DFT results

Compound & Space group & System & Method & Remark & Result \\
\hline
Si2I6 (solid) & - & orthorhombic molecular crystal, Pnma (No. 62), Z = 4 & r2SCAN-D4//rev-vdW-DF2 & the same calculation in rev-vdW-DF2 missed its lab check on differences between like compounds; melting and decomposition are ignored & log10(p_vap/Pa) at 25 °C 0.0; log10(p_vap/Pa) at 150 °C 4.4; log10(p_vap/Pa) at 200 °C 5.5; log10(p_vap/Pa) at 250 °C 6.4; T_sub(P_vap = 1 Torr) 347 K \\
CaAu2Si2 & I4/mmm & r2SCAN structure & LAK & - & G/A (ballistic) across (001) 0.542 ×10¹⁵ S/m²; G/A (ballistic) across (100) 0.486 ×10¹⁵ S/m²; G/A (ballistic) across (110) 0.473 ×10¹⁵ S/m²; G/A (ballistic) across (101) 0.493 ×10¹⁵ S/m²; G/A (ballistic) across (111) 0.476 ×10¹⁵ S/m² \\
reaction SnF(OH)3(g) + e⁻ → SnF(OH)2(g) + OH⁻(g) & - & - & PBE0-D3(BJ)//ωB97X-D3(BJ) & not checked against measurements & thermodynamic threshold (T = 0 K) 1.96 eV \\
Ni(CH3NC(CH3)NCH2) adsorbed on Ni/Si-terminated NiSi(111) & - & - & rev-vdW-DF2 & this method missed its lab check & ΔEf [Ni(s), CH4(g), NH3(g), H2(g) reference] 2.17 eV \\
clean TiN(100) & - & C atom (bonded to 2 H and 2 C; one of 2 alike) of intact adsorbed BuSH, surface concentration Γ = 0.86 nm⁻² & r2SCAN on r2SCAN+rVV10 geometries & - & ground-state QTAIM charge of C 0.09 e; range (max − min) of C 1s shifts over like atoms in the initial-state approximation 0.32 eV \\
zincite (zinc monoxide) & - & C substituting for O (C_O), optimal growth conditions for doping, C at 0 eV and O at -3.28 eV on a chemical-potential scale where the pure elements are 0 & r2SCAN with HSE06 band edges & an unsure finite-size correction; not checked against measurements & defect formation energy ΔHD,q (q = +4, EF = EV) 0.18 eV; defect formation energy ΔHD,q (q = +3, EF = EV) 0.60 eV \\
2H-aluminium nitride & - & Ru substituting for Al (Ru_Al) & r²SCAN & the spin is unsure & no. of unpaired electrons for defect charge +3 2; no. of unpaired electrons for defect charge +2 1; no. of unpaired electrons for defect charge +1 0.0; no. of unpaired electrons for defect charge 0 1; no. of unpaired electrons for defect charge -2 3; no. of unpaired electrons for defect charge -3 2 \\
clean W(110) & - & reaction Hf(NEtMe)4 → C12H31HfN4* + H* (by C-H scission; Hf(NEtMe)4 = tetrakis(ethylmethylamido)hafnium) at a full inhibitor layer of acetic acid (bound by AcOH → C2H3O2* + ½ H2; 7.4 per nm²), cell footprint 1.48 nm² & rev-vdW-DF2//r2SCAN+rVV10 & not checked against measurements; from a constrained structure, not a true saddle; the inhibitors move aside, over an unknown barrier & apparent activation energy relative to the separated reactants 3.46 eV; activation barrier from the adsorbed state 4.03 eV; transition-state energy difference between the inhibited and uninhibited surfaces (inhibited − uninhibited, each at its best site) 6.28 eV \\
Si(001)-(2×1):H surface (termination intact outside the sites involved) & - & band of the symmetric Si-H stretch of SiH2 bonded to Cl and Si (one mode per cell) at the reacting site after the step SiH2Cl2(g) → SiH2Cl* + Cl* (at the two atoms of one dimer (bare Si and bare Si)), cell covering 2.4 square nanometres & r2SCAN+rVV10 & the product may have lower forms & harmonic wavenumber 2203 cm-1; anharmonic frequency (Morse estimate) 2124 cm-1; harmonic frequency with H replaced by D 1576 cm-1 \\
reaction Co(EtCp)* → Co* + (EtCp)* on Si-terminated CoSi2(111) & - & - & RPBE//rev-vdW-DF2 & this method puts whole depositions too far uphill & reaction energy with each species adsorbed separately 1.13 eV \\
gas-phase reaction HfCpCl3 + Si(O)(OSiH3)2 → Hf(OSiCl(OSiH3)2)CpCl2 & - & second reactant: a molecular model of a silanone, which is an Si=O; surface modeled: silica & ωB97X-D3(BJ) & - & length of the reacting Hf–Cl bond in the first reactant 2.35 Å; Mayer bond order of the first reactant's reacting hafnium–chlorine bond 1.10; Hf partial charge in the first reactant (Hirshfeld scheme) 0.56 e \\
molybdenum (Mo) & Im-3m, cubic & freestanding 0.73 nm thick membrane with (111) surface orientation, made, 8-atomic-layer slab, ordered N adsorption on the top side at a coverage of 5.8 × 10¹⁴ atoms/cm², conduction along [10-1] at 300 K & RPBE on rescaled r2SCAN geometries & not checked against measurements & ballistic conductance per unit width G/W 3.69 G₀/nm; specific ballistic conductance Gb/A 0.390 ×10¹⁵ S/m²; ratio of ballistic conductance per cross-sectional area to that of the bulk 0.334; σ/σ_bulk in the constant relaxation time approximation with τ = τ_bulk 0.0908; ballistic conductance normalised by that of the bare film for the same transport direction 0.517 \\
a-Ga2O3 & - & Ga atom (bonded to 5 O; 3.94 Å from the defect) at an O vacancy holding two H (charge +2; as one H on metal and a hydroxyl; the missing O was bonded to 3 Ga; nearest metals Ga at 1.8 Å, Ga at 1.9 Å, Ga at 2.4 Å, Ga at 3.1 Å and Ga at 3.5 Å) & r²SCAN & not checked against measurements; a learned potential made the glass; without the cell's charged background, about 0.2 eV higher per unit of positive charge; with the core hole its sign may differ & Ga 1s BE shift (initial state only) vs. mean Ga BE of the defect-free film 0.85 eV; initial-state chemical shift of the Ga 1s XPS binding energy from the same atom's defect-free value -0.07 eV \\
underdense amorphous InGaZnO4 of density 5.24 g/cm³ & - & Ga atom (bonded to 4 O at 1.81 to 1.85 Å), pristine structure from quench run 5 & LAK on r2SCAN geometries & such values missed their lab check; a learned potential made the glass & ⁷¹Ga QCC (C_Q) 12.9 MHz \\
amorphous SiBCN with 8 at.% H (Si28B24N54C8H10 model) & - & reaction B-C + HF → B-F + H-C of one molecule with one B-C bond, at one 1.55 Å bond picked for a low transition state, with the attacked B bonded to 2 N and 1 C, and the leaving C to 3 B and 1 Si at angles of 93°, 99° and 105° to the bond, in the product & r2SCAN+rVV10 & the glass is a bond-switching model & Bader atomic charge Q of the attacked boron centre 2.34 e; Bader charge on the leaving C atom -1.96 e; Bader charge of the molecule-derived F -0.87 e; net Bader charge on the transferring H 0.02 e \\
monoclinic HfO2, space group P21/c, with La on 6.25% and Nb on 6.25% of cation sites & - & in-plane lattice fixed to the polar phase's (001) plane at -2% biaxial strain, most stable orientation of this phase, one Hf28La2Nb2O64 special quasirandom structure & r²SCAN & not checked against measurements & tr(ε^S)/3 (static, relative) 19.3; out-of-plane static permittivity at fixed strain, long axis along the film normal and twofold axis in plane 16.0; one third of the trace of the optical dielectric tensor 4.68; lowest principal static dielectric constant at constant strain 15.6; intermediate principal component of the static permittivity tensor (clamped) 20.1; largest principal low-frequency dielectric constant, clamped (fixed strain) 22.1 \\
short-circuited metal-insulator-metal stack (metal: W(110), insulator: wurtzite AlN(0001)) & - & 8 cation planes thick, bcc W strained to fit the film, abrupt single-domain model, at the interface that the polarization points toward & r2SCAN+rVV10 & not checked against measurements & area-normalised count of contacts from film aluminum to electrode tungsten 26.4 per nm²; d_min(Al_film–W_electrode) 2.75 Å; average Al(film)–W(electrode) contact distance 3.01 Å \\
sinoite (disilicon dinitride oxide) & - & Al–vacancy defect pair (Al_Si–V_N), charge 0, atom: O with 1 Si at 1.61 Å and 1 Al at 1.67 Å, 1.7 Å from the defect & HSE06 ΔSCF on r2SCAN geometries & such values missed their lab check & O 1s binding energy shift with respect to the pristine bulk -0.64 eV \\
2H-tungsten(IV) sulfide & P63/mmc, hexagonal & Sb substituting for S (Sb_S) & HSE06 & may be too deep; not checked against measurements & trap level Et − Ev (0/-1) 0.10 eV; trap depth Ec − Et (0/-1) 1.49 eV \\
thermal ALD of TiAl on Al-terminated γ-TiAl(110) from Ti(N(CH3)2)3Cp, then Al(CH3)3 & - & doses: 10 Pa for 2 s then 100 Pa for 10 s, with 5 s purges & a mean-field microkinetic model on RPBE//rev-vdW-DF2 (worse than guessing on published processes) & this model missed its lab check; the model has no sink for the precursor's carbon, so any that stays limits growth; no growth of TiAl, with solid TiC favoured; that may be false, as this functional puts deposition too far uphill & net growth per cycle (GPC) of Al at 100 °C 0.00 atoms/nm²; net growth per cycle (GPC) of Ti at 100 °C 0.00 atoms/nm² \\
tungsten silicide (WSi2) & I4/mmm, tetragonal & W randomly substituted for Si, 12.2 defects per 100 lattice sites, i.e. 18% of the Si sublattice & r2SCAN on PBEsol geometries & a cell changed shape, which a film might not allow & estimated relative weight of W states in the Fermi-level PDOS 90 %; estimated relative weight of Si states in the Fermi-level PDOS 10 % \\
monoclinic HfO2 & P21/c & Al on Hf's site next to interstitial H, charge 0, C1 symmetry, local vibrational mode: the 2nd highest of 2, a bend or wag of H across its bond to O & RPBE at r2SCAN's lattice & - & harmonic wavenumber 998 cm-1 \\
first intermediate in the aqueous cleavage of the Ge-Ge bond of Ge(GeH3)F2-GeH3 (a cluster model of germanium) by HF2⁻ & - & 3 further explicit waters, etchant at 1 mol/L, associative path; at this point: adduct & ωB97M-V/SMD//B3LYP-D4 & - & Ge-Ge Wiberg bond order (bond to the leaving group) 0.93; intrinsic atomic orbital (IAO) charge on the Ge center 1.02 e; IAO charge on the leaving Ge 0.25 e \\
Cl on O's site in amorphous In-Ga-Zn oxide (In:Ga:Zn = 1:3:6) & - & mean over sites, Fermi level at the conduction band minimum, against ½Cl2 and ½O2 & r²SCAN & a learned potential made the glass; not checked against measurements & energy of formation for charge state +1 1.49 eV \\
Ti-doped polar orthorhombic Hf0.5Zr0.5O2 (Pca2₁) with Ti on 3.12% of cation sites & - & fully relaxed, one Zr16Hf15TiO64 special quasirandom structure (SQS), single-domain, x_1 along the long axis and x_3 along P, with P referenced to fluorite & HSE06 & not checked against measurements & 33 component of the piezoelectric strain tensor d -2.0 pm/V; 31 component of the piezoelectric strain tensor d -6.3 pm/V; 32 component of the piezoelectric strain tensor d -2.2 pm/V; 15 component of the piezoelectric strain tensor d -5.6 pm/V; 24 component of the piezoelectric strain tensor d 5.9 pm/V; d33,f of a substrate-clamped film along the c axis -3.97 pm/V \\
Ti(C2H4)F3* on Al-terminated Al3Ti(110) & - & - & rev-vdW-DF2 & - & titanium–hydrogen bond length in the adsorbate 2.15 Å; max. Ti-F bond length (adsorbate) 2.05 Å \\
F on O's site in amorphous Ga-Zn oxide (Ga:Zn = 5:1) & - & at an O site originally bonded to Ga at 1.87 Å, Ga at 1.93 Å, Ga at 1.95 Å, Fermi level at the conduction band minimum, against ½F2 and ½O2 & HSE06 (relaxed in HSE06) & a learned potential made the glass; not checked against measurements; one site in one model; includes a lasting rearrangement of the glass & energy of formation for charge state +1 -0.04 eV \\
otherwise hydrogen-terminated Si(001) 2x1 surface & - & reaction SiH2Cl2(g) → SiH2Cl* + Cl* (dissociative adsorption; SiH2Cl goes to the Si atom and Cl to the Ga atom) at the two atoms of one dimer (bare Si and bare Ga), cell cross-section 2.36 nm² parallel to the surface & transition-state theory on r2SCAN+rVV10 & this method missed its lab check on barriers & log10 of the surface reaction rate constant in s⁻¹, starting from the adsorbed state, at 800 °C 10.1; log10 of the surface reaction rate constant in s⁻¹, starting from the adsorbed state, at 1000 °C 10.5 \\
perovskite CaTiO3 with 1 Ca vacancy and 1 O vacancy in 8 formula units & - & lowest arrangement found, stress-free, space group P1 & PBEsol & not checked against measurements; functionals give different space groups & lowest optical phonon frequency ω(Γ) for the 38-atom cell with no LO-TO correction 54 cm-1; highest zone-centre optical phonon frequency in the 38-atom cell without LO-TO splitting 844 cm-1 \\
dicobalt hexacarbonyl tert-butylacetylene adsorbed on bare Rh(111) & - & molecular adsorption, coverage 1.01 nm⁻² & r2SCAN+rVV10 & at best metastable, as a reacted form is lower in r2SCAN+rVV10 & substrate deformation energy E_def,sub 0.55 eV; adsorbate deformation energy 3.74 eV; interaction energy between the distorted adsorbate and distorted surface -9.27 eV; nonlocal dispersion contribution to the adsorption energy -1.56 eV \\
gas-phase ion-pair formation e⁻ + Si(vinyl)Cl2 → Si(vinyl)Cl⁺ + Cl⁻ + e⁻ & - & - & CCSD(T)//ωB97X-D3(BJ) & not checked against measurements & thermodynamic threshold (T = 0 K) 8.24 eV \\
elemental ruthenium (Ru) & P63/mmc, hexagonal & isobaric, 8 GPa hydrostatic pressure & r²SCAN & - & lattice constant a 2.683 Å; cell parameter along the c axis 4.232 Å \\